| Formula | Space group | Case | Theory | Remark | Result |
|---|---|---|---|---|---|
| Fe₃In₂ | R-3m | - | PBEsol+DMFT | - | maximum long-time d-shell magnetic moment in the paramagnetic phase 1.602 μ_B; instantaneous d-shell moment (maximum over sites) 2.248 μ_B; quasiparticle mass enhancement 3.881 |
| Nb₆ZnBi₂ | P-62m | on the lattice of Zr6ZnBi2 | PBEsol+DMFT | - | maximum long-time d-shell magnetic moment in the paramagnetic phase 0.164 μ_B; instantaneous d-shell moment (maximum over sites) 1.823 μ_B; quasiparticle mass enhancement 1.161 |
| ScCr₄C₄ | I4/m | at 6 GPa | PBEsol+DMFT | - | maximum long-time d-shell magnetic moment in the paramagnetic phase 0.247 μ_B; instantaneous d-shell moment (maximum over sites) 1.860 μ_B; quasiparticle mass enhancement 1.246 |
| HfV₂In | P4/mmm | - | PBEsol+DMFT | not the ground state | maximum long-time d-shell magnetic moment in the paramagnetic phase 1.216 μ_B; instantaneous d-shell moment (maximum over sites) 2.258 μ_B; quasiparticle mass enhancement 2.152 |
| TaMo₃O₈ | R-3 | - | PBEsol+DMFT | - | maximum long-time d-shell magnetic moment in the paramagnetic phase 1.987 μ_B; instantaneous d-shell moment (maximum over sites) 2.381 μ_B |
| Li2MnCl4 | I-42m | +2.4% biaxial strain in the (001) plane | PBEsol+DMFT | - | maximum long-time d-shell magnetic moment in the paramagnetic phase 4.840 μ_B; instantaneous d-shell moment (maximum over sites) 4.856 μ_B |
| Mn₃Se₄ | Fd-3m | - | PBEsol+DMFT | not the ground state | maximum long-time d-shell magnetic moment in the paramagnetic phase 4.244 μ_B; instantaneous d-shell moment (maximum over sites) 4.322 μ_B |
| MnFeRhGe | F-43m | - | PBEsol+DMFT | - | maximum long-time d-shell magnetic moment in the paramagnetic phase 3.443 μ_B; instantaneous d-shell moment (maximum over sites) 3.624 μ_B |
| cesium copper tribromide (CsCuBr₃) | I4/mmm | - | PBEsol+DMFT | - | maximum long-time d-shell magnetic moment in the paramagnetic phase 0.000 μ_B; instantaneous d-shell moment (maximum over sites) 0.467 μ_B |
| MnGa₄ | Im-3m | -1% biaxial strain in the (110) plane | PBEsol+DMFT | not the ground state | maximum long-time d-shell magnetic moment in the paramagnetic phase 0.595 μ_B; instantaneous d-shell moment (maximum over sites) 1.957 μ_B; quasiparticle mass enhancement 1.614 |
| neodymium cuprate (Nd₂CuO₄) | I4/mmm | at 4.5 GPa | PBEsol+DMFT | - | maximum long-time d-shell magnetic moment in the paramagnetic phase 0.176 μ_B; instantaneous d-shell moment (maximum over sites) 0.766 μ_B; quasiparticle mass enhancement 1.692 |
| V₂Sn₃Se₁₀ | C2/m | - | PBEsol+DMFT | - | maximum long-time d-shell magnetic moment in the paramagnetic phase 1.095 μ_B; instantaneous d-shell moment (maximum over sites) 2.021 μ_B; quasiparticle mass enhancement 1.949 |
| Fe3CoMnNi | P4mm | -1.6% biaxial strain in the (001) plane | PBEsol+DMFT | - | maximum long-time d-shell magnetic moment in the paramagnetic phase 2.329 μ_B; instantaneous d-shell moment (maximum over sites) 2.630 μ_B |
| MnFeZrGe₂ | I-4m2 | at 1.5 GPa | PBEsol+DMFT | - | maximum long-time d-shell magnetic moment in the paramagnetic phase 2.564 μ_B; instantaneous d-shell moment (maximum over sites) 2.944 μ_B |
| MnSeSN₃Cl₂ | P-1 | - | PBEsol+DMFT | - | maximum long-time d-shell magnetic moment in the paramagnetic phase 2.329 μ_B; instantaneous d-shell moment (maximum over sites) 2.708 μ_B |
| Sr₈RuPtO₁₂ | R-3 | - | PBEsol+DMFT | - | maximum long-time d-shell magnetic moment in the paramagnetic phase 1.723 μ_B; instantaneous d-shell moment (maximum over sites) 2.072 μ_B |
| CoFe5 | Amm2 | - | PBEsol+DMFT | - | maximum long-time d-shell magnetic moment in the paramagnetic phase 0.505 μ_B; instantaneous d-shell moment (maximum over sites) 1.907 μ_B; quasiparticle mass enhancement 1.599 |
| orthorhombic TaNi₃ | - | - | PBEsol+DMFT | - | maximum long-time d-shell magnetic moment in the paramagnetic phase 0.058 μ_B; instantaneous d-shell moment (maximum over sites) 1.036 μ_B; quasiparticle mass enhancement 1.262 |
| BaSrCo₄P₈ | P4/mmm | at 3 GPa | PBEsol+DMFT | - | maximum long-time d-shell magnetic moment in the paramagnetic phase 0.170 μ_B; instantaneous d-shell moment (maximum over sites) 1.345 μ_B; quasiparticle mass enhancement 1.257 |
| RhCo₂Ir₂Al₅ | P4/mmm | - | PBEsol+DMFT | - | maximum long-time d-shell magnetic moment in the paramagnetic phase 0.246 μ_B; instantaneous d-shell moment (maximum over sites) 1.349 μ_B; quasiparticle mass enhancement 1.446 |
| Mg₂CoAl | P6₃/mmc | - | PBEsol+DMFT | - | maximum long-time d-shell magnetic moment in the paramagnetic phase 0.237 μ_B; instantaneous d-shell moment (maximum over sites) 1.319 μ_B; quasiparticle mass enhancement 1.330 |
| Ca₄NiSe₅ | R-3m | - | PBEsol+DMFT | - | maximum long-time d-shell magnetic moment in the paramagnetic phase 1.875 μ_B; instantaneous d-shell moment (maximum over sites) 1.915 μ_B |
| cubic Mn3Ga | Fm-3m | +1% biaxial strain in the (111) plane | PBEsol+DMFT | - | maximum long-time d-shell magnetic moment in the paramagnetic phase 2.321 μ_B; instantaneous d-shell moment (maximum over sites) 2.831 μ_B |
| CoCu | R-3m | at 10 GPa | PBEsol+DMFT | - | maximum long-time d-shell magnetic moment in the paramagnetic phase 0.906 μ_B; instantaneous d-shell moment (maximum over sites) 1.613 μ_B; quasiparticle mass enhancement 2.591 |